{"compound": "Ti2CuZn", "space_group": "#123", "method": "DFT (r2SCAN)", "average Bader volume per Ti atom [Å3]": 11.8, "average Bader volume per Cu atom [Å3]": 17.9, "average Bader volume per Zn atom [Å3]": 17.8}
{"compound": "GdCl3·6H2O", "space_group": "#13", "method": "r2SCAN+rVV10", "average Bader volume per Gd atom [Å3]": 14.4, "average Bader volume per O atom [Å3]": 17.1, "average Bader volume per H atom [Å3]": 2.1, "average Bader volume per Cl atom [Å3]": 32.4}
{"compound": "Cu8Ag", "space_group": "#139", "method": "DFT (r2SCAN)", "average Bader volume per Cu atom [Å3]": 11.7, "average Bader volume per Ag atom [Å3]": 15.4}
{"compound": "tetradymite (Bi2Te2S)", "method": "r2SCAN+rVV10", "average Bader volume per Bi atom [Å3]": 25.3, "average Bader volume per Te atom [Å3]": 41.0, "average Bader volume per S atom [Å3]": 27.0}
{"compound": "CaMn2O4", "space_group": "#2", "method": "r2SCAN+U", "average Bader volume per Ca atom [Å3]": 12.2, "average Bader volume per Mn atom [Å3]": 8.6, "average Bader volume per O atom [Å3]": 14.5}
{"compound": "Ba2AcAg5Se6", "space_group": "#12", "method": "r2SCAN+rVV10", "average Bader volume per Ag atom [Å3]": 21.0, "average Bader volume per Ba atom [Å3]": 27.4, "average Bader volume per Ac atom [Å3]": 24.8, "average Bader volume per Se atom [Å3]": 31.0}
{"compound": "Sr6GaAl", "space_group": "#139", "method": "DFT (r2SCAN)", "average Bader volume per Sr atom [Å3]": 38.8, "average Bader volume per Ga atom [Å3]": 52.6, "average Bader volume per Al atom [Å3]": 55.5}
{"compound": "BaRhGa3", "space_group": "#74", "method": "DFT (r2SCAN)", "average Bader volume per Ba atom [Å3]": 27.2, "average Bader volume per Rh atom [Å3]": 22.9, "average Bader volume per Ga atom [Å3]": 20.1}
{"compound": "C13H10FNO", "space_group": "#2", "method": "r2SCAN+rVV10", "average Bader volume per C atom [Å3]": 10.0, "average Bader volume per H atom [Å3]": 5.7, "average Bader volume per O atom [Å3]": 17.9, "average Bader volume per N atom [Å3]": 13.7, "average Bader volume per F atom [Å3]": 15.6}
{"compound": "SrAcAl3O7", "space_group": "#35", "method": "DFT (r2SCAN)", "average Bader volume per Sr atom [Å3]": 17.0, "average Bader volume per Al atom [Å3]": 3.5, "average Bader volume per Ac atom [Å3]": 21.7, "average Bader volume per O atom [Å3]": 16.9}
{"compound": "MgMnB4", "space_group": "#55", "method": "DFT (r2SCAN)", "average Bader volume per Mg atom [Å3]": 5.0, "average Bader volume per Mn atom [Å3]": 9.2, "average Bader volume per B atom [Å3]": 9.5}
{"compound": "TaNb", "space_group": "#65", "method": "DFT (r2SCAN)", "average Bader volume per Ta atom [Å3]": 18.8, "average Bader volume per Nb atom [Å3]": 17.3}
{"compound": "RuRhGaSi", "space_group": "#216", "method": "DFT (r2SCAN)", "average Bader volume per Ru atom [Å3]": 15.7, "average Bader volume per Rh atom [Å3]": 15.5, "average Bader volume per Ga atom [Å3]": 10.1, "average Bader volume per Si atom [Å3]": 10.7}
{"compound": "YZn2", "space_group": "#227", "method": "DFT (r2SCAN)", "average Bader volume per Y atom [Å3]": 16.9, "average Bader volume per Zn atom [Å3]": 19.7}
{"compound": "Ni(BrO4)2·6H2O", "space_group": "P-3", "method": "r2SCAN+rVV10", "average Bader volume per Ni atom [Å3]": 8.8, "average Bader volume per H atom [Å3]": 1.9, "average Bader volume per Br atom [Å3]": 9.1, "average Bader volume per O atom [Å3]": 15.0}
{"compound": "CdVO3Cl", "space_group": "#62", "method": "DFT (r2SCAN)", "average Bader volume per Cd atom [Å3]": 15.1, "average Bader volume per V atom [Å3]": 7.2, "average Bader volume per O atom [Å3]": 15.5, "average Bader volume per Cl atom [Å3]": 29.5}